Computed values

- In₃Se₄ [R3̄m, rhombohedral]: r2SCAN+rVV10 DOS within ~0.4 eV of E_F 0.171 states/eV per atom
- Ca₂Zn₃Ga₄Sn [C222, orthorhombic], Cd_Zn center (8-fold site), substitution level 1/9: PBEsol DOS within ~0.4 eV of E_F 0.256 states/eV per atom
- BaGa₄ [I4/mmm, tetragonal], Sr_Ba center, substitution level 1/5: HSE06 DOS within ~0.4 eV of E_F 0.209 states/eV per atom
- Au7CuIn2Sb2 [Fmmm], Ag substituting for Au (6-fold site), 1 in 14: HSE06 DOS within ~0.4 eV of E_F 0.321 states/eV per atom
- BaSrGa6AlIn [Imm2]: r²SCAN (remark: doubtful) DOS within ~0.4 eV of E_F 0.292 states/eV per atom
- Sc₂FeCo₃ [R3̄m, rhombohedral]: r2SCAN+rVV10 DOS within ~0.4 eV of E_F 0.689 states/eV per atom, spin polarization near E_F -43.59 %, largest on-site spin moment 2.597 μB
- Ru₇Co₃ [P6̄m2, hexagonal]: LDA DOS within ~0.4 eV of E_F 1.078 states/eV per atom, spin polarization near E_F -2.23 %, largest on-site spin moment 0.939 μB
- La₂Cu₄AlSn₃ [P4̄m2, tetragonal], neutral Al_La center, 30-atom simulation cell: optB88-vdW DOS within ~0.4 eV of E_F 0.397 states/eV per atom
- RuIrCu2Al8 [C222]: PBEsol DOS within ~0.4 eV of E_F 0.384 states/eV per atom
- CaNi₄Au₈ [C2/m, monoclinic], Pt_Au center (14-fold site), substitution level 1/16: BLYP DOS within ~0.4 eV of E_F 0.790 states/eV per atom
- RhAuCu2 [P4/mmm]: PBEsol DOS within ~0.4 eV of E_F 0.938 states/eV per atom
- Pd6SnTe2 [P-62m], P substituting for Te, 1 in 6: r²SCAN DOS within ~0.4 eV of E_F 0.429 states/eV per atom